Simulation summary

MoSi2 (space group I4/mmm, tetragonal), O diffusing interstitially, at the highest saddle for diffusion within the (001) plane, O next to 2 Si and 1 Mo by r2SCAN meta-GGA → lower vibrational energy ħω of O perpendicular to the migration path (host atoms fixed) 62 meV, higher O vibrational frequency ħω normal to the jump path in a rigid host lattice 79 meV
amorphous Ga-Zn-O with Ga:Zn = 5:1, Ga atom (bonded to 4 O; 3.02 Å from the defect) at interstitial H (charge -1; as a hydroxyl; nearest metals Ga at 2.4 Å, Ga at 2.5 Å, Zn at 2.8 Å, Ga at 2.9 Å and Ga at 3.0 Å) by HSE06 on r²SCAN geometries (remark: such values missed their lab check; a learned potential made the glass; metals trap two of the electrons; includes a lasting rearrangement of the glass) → ⁷¹Ga quadrupole coupling C_Q (eQV_zz/h) 15.5 MHz
ZrSiO4 (space group I4_1/amd, tetragonal), Pd on the Si site by r²SCAN with HSE06 band edges (remark: less sure for a partly filled d or f shell; the host's gap may be too narrow) → trap level Et − Ev (3-/2-) 4.87 eV, trap depth Ec − Et (3-/2-) 1.58 eV
cubic ZnS, Ti on the Zn site by DD-RSH-CAM (remark: this method missed its lab check on levels) → zero-phonon energy for hole capture at a centre of charge 0 2.23 eV, relaxation energy for hole capture in charge state 0 0.40 eV, mean phonon energy Eph for capture of a hole by the 0 charge state 39 meV, lower bound on the HR factor for hole capture at charge 0 10.3, classical barrier ΔEb for non-radiative hole capture in the 0 charge state 2.08 eV, peak emission energy Eem for hole capture at charge 0 (if radiative) 1.83 eV
copper grain-boundary diffusion along the CSL Σ5 (210)[001] symmetric tilt boundary in face-centred cubic rhodium by GGA-PBEsol (remark: the same calculation in r2SCAN missed its lab check) → Arrhenius activation energy for diffusion along [001], including any point-defect formation term 1.75 eV, Arrhenius activation energy for diffusion along [1-20], including any point-defect formation term 2.27 eV, activation energy in the easiest direction minus the bulk value -2.03 eV, activation enthalpy of s·δ·Dgb relative to volume diffusion, lowest-energy direction -2.29 eV
Al/Ru-terminated RuAl(110) with adsorbed cyclo-CH2CH2CH2CH2CHCH by r²SCAN+rVV10//rev-vdW-DF2 (remark: the same calculation in rev-vdW-DF2 missed its lab check on binding energies; the slab's lower magnetic state isn't used) → Gibbs free energy change on adsorption (harmonic) at 200 °C and 10 Pa -0.16 eV, Gibbs free energy change on adsorption (harmonic) at 300 °C and 10 Pa 0.10 eV, Gibbs free energy change on adsorption (harmonic) at 400 °C and 10 Pa 0.35 eV
O-vacancy–F complex near the interface of SiO2 on the basal polar faces of 4H-SiC, 0.7 Å into the amorphous SiO2 from interface 2, the C face, (000-1), of 4H-SiC against SiO2 by r2SCAN meta-GGA (remark: one site in one model; shallow levels aren't counted; its depth differs with its charge) → favored charge state with the Fermi energy at the 4H-SiC VBM 0.00 e, stable charge q for a Fermi energy at the 4H-SiC conduction-band edge -1 e
In replacing Al near the interface of an amorphous Al2O3 layer on amorphous InGa3Zn2O8, 0.0 Å into the amorphous InGa3Zn2O8 from interface 2, at a site bonded to 4 O by HSE06 hybrid DFT (remark: one site in one model) → total spin moment in charge state +2 0.00 Bohr magnetons, nearest-neighbor distance of the In atom, to O, charge state +2 2.000 angstrom, atomic charge of In in the intrinsic atomic orbital basis, charge state +2 1.30 e
otherwise H-covered Si(110), band of the Si-H stretch of SiH bonded to three Si (one mode per cell) beside the reacting site before the step H2O(g) → OH* + H* (at two bonded surface atoms (bare Si and bare Si)), 1.3 nm² cell by rev-vdW-DF2 → mean internuclear distance r of the bonds taking part in the stretch 1.509 angstrom
amorphous In-Zn-O with In:Zn = 2:1, O atom (neighbours Zn at 1.94 Å (which has 4 O), In at 2.17 Å (5 O), In at 2.28 Å (5 O), In at 2.33 Å (5 O)), defect-free, quenched sample 3, 1 eV broadening, energy scale calibrated to ZnO's measured peak by r²SCAN with half a core hole (remark: not checked against measurements; a learned potential made the glass) → O K-edge XANES peak height (absolute cross section, peak 1 of 4) 0.99 Mb, σ_abs at O K-edge peak 2 of 4 0.97 Mb, O K-edge XANES peak cross-section (peak 3 of 4) 0.72 Mb, O K-edge XAS intensity at the top of peak 4 of 4 (as a cross section) 0.70 Mb
amorphous In-Ga-Zn oxide (In:Ga:Zn = 4:1:1), Zn atom (bonded to 4 O; 2.79 Å from the defect) at interstitial H (charge +1; as a hydroxyl; nearest metals In at 2.7 Å, Zn at 2.7 Å, Zn at 2.8 Å, In at 2.8 Å and In at 2.9 Å) by LAK on r²SCAN geometries (remark: such values missed their lab check; a learned potential made the glass) → ⁶⁷Zn quadrupolar coupling constant C_Q 19.7 MHz
AlN(10-10) passivated with one NH2 group on every outermost Al and one H atom on every outermost N, band of the bend of NH bonded to Al and Hf (mixed with the antisymmetric Hf-N stretch of NH2 bonded to Hf; the lower in wavenumber of 2 such; one mode per cell) at the reacting site after the step N-H* + N-Hf(NH2)3* → (N)2Hf(NH2)2* + NH3 (earlier: HfCl4 binds at N-H and loses Cl as HCl, then NH3 replaces the grafted group's Cl with NH2, releasing HCl (three times)), 0.9 nm² cell by GGA-PBEsol (remark: not checked against measurements; the product may have lower forms; rough, from few k-points) → infrared intensity per cell, sum of the two in-plane polarizations 16 km/mol